- SiO2 in I-42d: r2SCAN+rVV10 conduction-band density of states effective mass 0.54 m₀, DOS effective mass m_d* for holes 8.05 m₀, smallest splitting between the lowest and next conduction bands near the conduction band minimum 3.03 eV, electron effective mass in the lightest direction 0.54 m₀, heaviest principal electron mass 0.54 m₀, energy of the lowest opposite-spin conduction state above the conduction band minimum 0.00 eV [experimental value: SiO2 (amorphous): electron mass = 0.5 m_e (film, tunnelling effective mass, thermally grown thin oxide, Fowler-Nordheim tunnelling)]
- Be2O5Sr3 in P2_1/c: r2SCAN+rVV10 conduction-band density of states effective mass 0.47 m₀, DOS effective mass m_d* for holes 2.84 m₀, smallest splitting between the lowest and next conduction bands near the conduction band minimum 0.53 eV, electron effective mass in the lightest direction 0.35 m₀, heaviest principal electron mass 0.61 m₀, energy of the lowest opposite-spin conduction state above the conduction band minimum 0.00 eV
- ordered Ga1.5Al0.5O3 in R-3: r2SCAN+rVV10 conduction-band density of states effective mass 0.30 m₀, DOS effective mass m_d* for holes 7.27 m₀, smallest splitting between the lowest and next conduction bands near the conduction band minimum 2.49 eV, electron effective mass in the lightest direction 0.30 m₀, heaviest principal electron mass 0.31 m₀, energy of the lowest opposite-spin conduction state above the conduction band minimum 0.00 eV
- chalcopyrite As2BeGe: r2SCAN+rVV10 conduction-band density of states effective mass 0.55 m₀, DOS effective mass m_d* for holes 0.91 m₀, smallest splitting between the lowest and next conduction bands near the conduction band minimum 0.00 eV, electron effective mass in the lightest direction 0.30 m₀, heaviest principal electron mass 0.60 m₀, energy of the lowest opposite-spin conduction state above the conduction band minimum 0.00 eV